amorphous-phase In2O3, In atom (bonded to 5 O; 2.66 Å from the defect) at an O vacancy (charge +2; the missing O was bonded to 4 In; nearest metals In at 2.5 Å, In at 2.5 Å, In at 2.5 Å, In at 2.7 Å and In at 3.5 Å) by HSE06 on r²SCAN geometries (remark: such values missed their lab check, which had only other elements; a learned potential made the glass; the sign means little, as η is near 1) -> ¹¹⁵In NMR quadrupolar coupling parameter C_Q -283 MHz